DFT results

| crystal | symmetry | system | theory | remark | surface energy [J m⁻²] |
|---|---|---|---|---|---|
| Ag2Al2Te3S | C2, monoclinic | (11-1) face | r²SCAN+rVV10 | - | 0.46 |
| Li2S | P63/mmc, hexagonal | (11-21) face | r2SCAN | perhaps lowered by a distortion | 0.36 |
| KSbO3-type Bi3Ir3O11 | - | (111) face | r2SCAN | - | 1.33 |
| Sc3OsCu2 | P-3m1 | (01-14) surface | r2SCAN | - | 1.61 |
| As4Se4 | P21/c, monoclinic | (10-4) face | r²SCAN+rVV10 | - | 0.20 |
| ScRuSi | P-62m | (20-21) surface | r2SCAN | - | 2.21 |
| FeGaGe | Fddd, orthorhombic | (010) face | r2SCAN | - | 1.07 |
| Th3GeSi | Cmmm | (010) surface | r2SCAN | - | 1.50 |
| MgGeP2 | I-42d, tetragonal | (103) face | r2SCAN | - | 0.89 |
| Ca2GaSbS5 | Pnma, orthorhombic | (010) face | r²SCAN+rVV10 | perhaps lowered by a distortion | 0.39 |
| L21 ScAu2In | - | (111) face | r2SCAN | - | 1.07 |
| LaCo4B | P6/mmm, hexagonal | (21-30) face | r2SCAN | - | 1.81 |